reaction Mo((CH3)3CN)2Cl2* → Mo(CH3C(CH2)(CH3)N)((CH3)3CN)Cl2* + H* on Mo(110) precovered with 2.3 (CH3)3CN per nm², 1.75 nm² cell | optB88-vdW//rev-vdW-DF2 (remark: the same calculation in rev-vdW-DF2 missed its lab check on clean surfaces' barriers; it may split as it lands) | activation barrier from the adsorbed reactant: 0.75 eV
wurtzite ZnO, S incorporated on the O sublattice complexed with Na incorporated on the Zn sublattice, charge 0, spin 1/2, about C3v symmetry, nucleus: Na with 4 O at 2.13 to 2.54 Å and 1 S at 2.60 Å, part of the defect, 2.6 Å from the atom with the most spin | HSE06 (remark: this charge is never the stable one) | quadrupole coupling eQVzz/h of ²³Na: 7.69 MHz | field-gradient asymmetry η: 0.00 | net spin on the atom (in its Voronoi cell): 0.028 electrons | net s spin on the atom (in its PAW sphere): -0.001 electrons | net p spin on the atom (in its PAW sphere): 0.003 electrons
amorphous GaZnO_x (Ga/Zn = 5/1), Ga atom (bonded to 5 O at 1.87 to 2.07 Å), defect-free, quenched sample 4 | LAK on r2SCAN geometries (remark: such values missed their lab check; a learned potential made the glass) | quadrupole coupling C_Q of ⁷¹Ga: -20.8 MHz
amorphous GaZnO_x (Ga/Zn = 1/5), O atom (bonded to 4 Zn; 3.04 Å from the defect) at an O vacancy holding two H (charge 0; as two H on metals; the missing O was bonded to 2 Ga and 1 Zn; nearest metals Ga at 1.8 Å, Zn at 2.0 Å, Ga at 2.8 Å, Zn at 3.2 Å and Zn at 3.3 Å) | r²SCAN (remark: not checked against measurements; a learned potential made the glass; includes a lasting rearrangement of the glass; with the core hole its sign may differ) | initial-state O 1s binding-energy shift (relative to its element's mean in the defect-free film): 0.20 eV | initial-state O 1s binding-energy shift (relative to the same atom without the defect): 0.46 eV
amorphous In-Ga-Zn oxide (In:Ga:Zn = 1:4:1), Ga atom (bonded to 4 O at 1.79 to 1.91 Å), defect-free, quenched sample 5 | LAK on r2SCAN geometries (remark: such values missed their lab check; a learned potential made the glass) | quadrupole coupling C_Q of ⁷¹Ga: -19.1 MHz
H interstitial near the Si(111) interface with SiO2, 0.8 Å into the Si from interface 1, bonded to 2 Si at charge +1, bonded to 1 Si at charge -1 | r²SCAN (remark: one site in one model; shallow levels aren't counted; its depth differs with its charge) | stable charge with the Fermi level at the VBM of Si: 1 e | stable charge with the Fermi level at the CBM of Si: -1 e
tetragonal Ti2N (titanium nitride) [P42/mnm], Cd diffusing by the vacancy mechanism, on Ti's site, paired with a vacancy of Ti | r²SCAN (remark: this method missed its lab check) | activation energy of diffusion at a fixed vacancy concentration: 1.34 eV
amorphous In-Ga oxide (In:Ga = 3:1), In atom (bonded to 6 O; 3.94 Å from the defect) at two interstitial H from a split H2 (charge 0; as one H on metal and a hydroxyl; the metals nearest to either H are In at 1.9 Å, In at 2.4 Å, Ga at 2.4 Å, In at 2.5 Å and In at 2.9 Å) | r²SCAN (remark: such values missed their lab check, which had only other elements; a learned potential made the glass) | quadrupole coupling C_Q of ¹¹⁵In: 205 MHz | field-gradient asymmetry η: 0.39
NiF2(110) facet, reaction Ni(C2H5)2* → Ni vacancy + Ni(C2H5)2(g) at a top Ni atom (originally bonded to 5 F), 1.20 nm² cell | HSE06-D3(BJ)//r2SCAN+rVV10 (remark: not checked against measurements; electrons also move or pair) | desorption energy of the etch product: 2.01 eV
2H-AlN, S incorporated on the N sublattice complexed with Ga incorporated on the Al sublattice, charge 0, spin 1/2, about Cs symmetry, nucleus: Al with 4 N at 1.89 to 1.92 Å, 2.64 Å from the atom with the most spin, mean of 2 alike | DD-PBE0 on HSE06 geometries (remark: the sign means little, as η is near 1) | quadrupole coupling eQVzz/h of ²⁷Al: -1.99 MHz
amorphous In-Ga-Zn oxide (In:Ga:Zn = 1:3:6), O atom (bonded to 3 Zn; 3.21 Å from the defect) at an O vacancy (charge +2; the missing O was bonded to 4 Zn; nearest metals Zn at 2.4 Å, Zn at 2.8 Å, Zn at 3.0 Å, Zn at 3.1 Å and Ga at 3.6 Å) | r²SCAN (remark: such values missed their lab check; a learned potential made the glass; includes a lasting rearrangement of the glass) | quadrupole coupling C_Q of ¹⁷O: 5.43 MHz | field-gradient asymmetry η: 0.24
H diffusion along the Σ3(112)[1-10] symmetric tilt GB in fcc Al | PBEsol (remark: the same calculation in r2SCAN missed its lab check) | segregation energy from its most stable site in bulk Al (negative if bound): -0.23 eV
cubic BaSnO3 (barium tin oxide) [Pm-3m], cleavage fracture on (110) planes, cubic perovskite structure, a cut that shares one atomic plane's atoms between the two sides, with O outermost on both sides | r2SCAN+rVV10 on r2SCAN geometries (remark: not checked against measurements; may depend on the slab's thickness) | relaxed work of separation (both faces together, in the 1×1 cell): 3.33 J/m²
the reaction IrCl(CO)3* → Ir(CO)3* + Cl* on Ir(111) precovered with 5.8 NH per nm², 1.03 nm² cell | harmonic transition-state theory on rev-vdW-DF2 (remark: this method missed its lab check on clean surfaces' barriers; a bond is so stretched that an adsorbate may be little more than its pieces; the layer rearranges into a higher form than its reference, and a lower one may exist; the saddle has no imaginary mode on a rigid slab; may be too fast, as any rise to the separated fragments isn't counted) | log10 of the forward rate constant in s⁻¹ (200 °C): 8.6 | log10 of the forward rate constant in s⁻¹ (300 °C): 9.3 | log10 of the forward rate constant in s⁻¹ (400 °C): 9.8
aqueous Mo–N bond cleavage by H2O2 (O–O bond intact) in the MoO2(OH)-NHMoO2OH cluster model of an oxidized molybdenum nitride surface, 3 further explicit waters, etchant at 1 mol/L, a path on which the metal first binds the new group | LC-ωPBE-D3(BJ)/SMD//B3LYP-D4 (remark: this method missed its lab check; includes the metal's uptake of water; the metal may hold too few waters; forms with a further bridge, which can be much lower, were left out) | Gibbs energy of the reactant complex relative to the separated reactants (25 °C): -6.3 kJ/mol | Gibbs energy of the first transition state relative to the separated reactants (Mo-O forms, 25 °C): -5.2 kJ/mol | Gibbs energy of the first intermediate relative to the separated reactants (with the bond whole and a new group other than water on the metal, 25 °C): -16.3 kJ/mol | Gibbs energy of the second transition state relative to the separated reactants (H transfer, 25 °C): -2.2 kJ/mol | Gibbs energy of the second intermediate relative to the separated reactants (with the bond whole and a new group other than water on the metal, 25 °C): -15.3 kJ/mol | Gibbs energy of the third transition state relative to the separated reactants (Mo-N breaks, 25 °C): 3.5 kJ/mol
gaseous CoCp(py), name: (cyclopentadienyl)(pyridine)cobalt | G0W0@ωB97X-D3(BJ)//ωB97X-D3(BJ) (remark: not checked against measurements) | binding energy of occupied level 31 (counted from the highest, with levels of like energy grouped): 25.9 eV | binding energy of occupied level 32 (counted from the highest, with levels of like energy grouped): 29.9 eV
stibnite Sb2S3, K incorporated on the Sb sublattice, on the 4c site with 6 S neighbours at a mean 2.84 Å, with the pure elements as reservoirs | rev-vdW-DF2 with HSE06 band edges (remark: not checked against measurements) | formation energy with Fermi level in mid gap: -1.51 eV | most stable charge with Fermi level in mid gap: -2 e
NbP [I41md], free-standing 1.84 nm thick (100) film, 11 atomic layers, 300 K, current along [001] | r²SCAN (remark: not checked against measurements; magnetic here, unlike the bulk, perhaps spuriously; functionals differ widely on its moments; very sensitive to the Fermi level) | ballistic conductance per width (Fermi level shifted by -0.2 eV): 1.93 G₀/nm | ballistic conductance per width (Fermi level shifted by -0.1 eV): 2.48 G₀/nm | ballistic conductance per width (Fermi level shifted by +0.1 eV): 1.58 G₀/nm | ballistic conductance per width (Fermi level shifted by +0.2 eV): 2.11 G₀/nm
amorphous 3:1:2 indium-gallium-zinc oxide, Ga atom (bonded to 4 O; to 5 O without the defect; 2.00 Å from the defect) at an O vacancy (charge +2; the missing O was bonded to 1 In, 1 Ga and 1 Zn; nearest metals Zn at 1.8 Å, Ga at 2.0 Å, In at 2.6 Å, In at 3.3 Å and In at 3.4 Å) | r²SCAN (remark: such values missed their lab check; a learned potential made the glass; the structure isn't a minimum in HSE06) | quadrupole coupling C_Q of ⁷¹Ga: 20.0 MHz | field-gradient asymmetry η: 0.77
tetragonal BaTiO3 [P4mm], Ag on Ti's site | HSE06 (remark: the perfect host is probably unstable at 0 K; less sure for a partly filled d or f shell; the host's gap is unsure) | transition level above valence band (-1/-2): 0.97 eV | transition level below conduction band (-1/-2): 2.37 eV | transition level above valence band (-2/-3): 1.58 eV | transition level below conduction band (-2/-3): 1.76 eV
Ce_Hf at the 180° domain wall on (100) in polar orthorhombic HfO2 (space group Pca2_1), with the tetragonal pattern reversed and the polar layers in register, charge 0, defect at (0, 0, 0) of the non-polar parent's cell, one defect per 51 Å² of wall, wall moving with oxygen crossing the cation plane | HSE06 on r2SCAN+rVV10 geometries (remark: not checked against measurements) | barrier for the wall to step through the defect (easier direction): 0.017 eV | barrier for the wall to step through the defect (harder direction): 0.274 eV | highest overall climb for the wall to pass the defect (easier direction): 0.364 eV | highest overall climb for the wall to pass the defect (harder direction): 0.413 eV | barrier for the same area of wall without the defect: 0.097 eV
amorphous In-Ga-Zn oxide (In:Ga:Zn = 1:2:1), Ga atom (bonded to 4 O; 3.78 Å from the defect) at interstitial H (charge +1; as a hydroxyl; nearest metals Ga at 2.4 Å, Ga at 2.4 Å, Zn at 2.6 Å, Zn at 2.7 Å and In at 2.8 Å) | LAK on r2SCAN geometries (remark: such values missed their lab check; a learned potential made the glass) | quadrupole coupling C_Q of ⁷¹Ga: 12.0 MHz
GaAs [F-43m], Ge on As's site at the As core of the perfect 60° dislocation, Burgers vector 1/2⟨110⟩, line along ⟨110⟩, glide plane (111), core structure: glide set, with a 5/7 ring and a single period, one defect per 16.0 Å of line | r²SCAN (remark: this method missed its lab check in Si; includes the potential of a charged line, which depends on the cell) | binding energy to the dislocation (positive if they attract, Fermi level 0.16 eV above the valence band): 1.28 eV | binding energy to the dislocation (positive if they attract, Fermi level 0.72 eV above the valence band): 0.23 eV
reaction SiHCl3* → SiHCl2* + Cl* on Si-terminated MnP-type RhSi(011) (axes b < a < c) precovered with 3.8 PF3 per nm², 1.58 nm² cell | RPBE//rev-vdW-DF2 (remark: the clean surface's value is doubtful; it binds differently on the clean surface) | energy of the transition state less that on the clean surface, both relative to the gas: 1.98 eV